[DFT (LDA)] C15 TaV2 in Fd-3m, +2% biaxial strain in the (001) plane: DOS within ~0.2 eV of EF = 1.194 states/eV per atom, energy relative to the unstrained structure = 7.164 meV per atom, mean in-plane normal stress in the tension-positive convention = 4.415 GPa